Calculated properties

According to rVV10, C₄H₈N₁₂S₆ (space group P2₁/c, no. 14) (remark: doubtful) has a directionally averaged hole effective mass (harmonic mean) of 1.808 m₀.

At the HLE17 level, carbon diselenide (CSe₂) (space group P4₂/mnm, no. 136) (at p = 6 GPa) (remark: doubtful) shows a directionally averaged hole effective mass (harmonic mean) of 0.545 m₀.

At the vdW-DF3-opt2 level, Br6 Hg1 Sb1 Tl1 (space group P312, no. 149) shows a directionally averaged hole effective mass (harmonic mean) of 8.710 m₀.

According to LAK, Al1 Hg1 N1 O1 (space group Pmma, no. 51) has a directionally averaged hole effective mass (harmonic mean) of 1.244 m₀.

According to MGGAC, C10H6Cl2N2S2 (space group P-1) (at 2 GPa) has a directionally averaged hole effective mass (harmonic mean) of 4.435 m₀.

According to WC, Cu1 Ga1 S1 Te1 (space group Cc, no. 9) has a directionally averaged hole effective mass (harmonic mean) of 0.189 m₀.

According to r2SCAN meta-GGA, ordered Sr₀.₂₅Ca₀.₇₅Po (space group Pm3̄m, no. 221) has a directionally averaged hole effective mass (harmonic mean) of 0.270 m₀, a shear modulus (VRH average) of 21.92 GPa, a Hill Young's modulus EH of 54.20 GPa, a single-crystal elastic constant C11 of 78.28 GPa and a single-crystal elastic constant C12 of 12.22 GPa.

According to r²SCAN+D3(BJ)-ATM, dibarium trisilicate (Ba₂Si₃O₈) (space group P2₁, no. 4) (remark: doubtful) has a directionally averaged hole effective mass (harmonic mean) of 5.212 m₀.

At the DFT (PBEsol) level, O5 Sc2 Sr2 (space group P4/mmm, no. 123) (uniaxial [100] strain of -3%) (remark: doubtful) shows a directionally averaged hole effective mass (harmonic mean) of 1.138 m₀.

According to r²SCAN+D3(BJ), C6H18Si2Te (space group C2/c) has a directionally averaged hole effective mass (harmonic mean) of 3.227 m₀.

According to r²SCAN+D3(BJ), hydrogen bromide phase III (+2.4% biaxial strain parallel to (001)) has a directionally averaged hole effective mass (harmonic mean) of 1.319 m₀, a strain energy per atom of 0.542 meV/atom and a half-trace of the in-plane stress tensor (compression negative) of 0.219 GPa.

At the r2SCAN meta-GGA level, Al6 As1 P2 Sb3 (space group P3m1, no. 156) shows a directionally averaged hole effective mass (harmonic mean) of 0.298 m₀, a shear modulus (VRH average) of 37.98 GPa, a Hill Young's modulus EH of 95.82 GPa, a single-crystal elastic constant C11 of 121.2 GPa and a single-crystal elastic constant C12 of 42.83 GPa.